[r2SCAN] reduced-density amorphous InGaZnO4 (ρ = 5.24 g cm⁻³), 24 Zn atoms, quenched, defect-free, sample ID 4 (remark: not checked against measurements; a learned potential made the glass): initial-state Zn 1s core-electron binding energy (CEBE) relative to the mean of all Zn atoms, averaged across the 21 with bonds to 4 O = -0.07 eV
[r2SCAN+rVV10] (2,4-dimethylpentadienyl)(ethylcyclopentadienyl)ruthenium adsorbed on Co(0001), with a full layer of H in fcc hollows, coverage 1.19 per nm², intact: E_def,surf = 0.01 eV, distortion energy of the adsorbate, E_dist,ads = 0.02 eV, interaction energy (E_int) of the distorted fragments, adsorbate and surface = -0.86 eV, adsorption energy contribution from nonlocal vdW correlation = -0.76 eV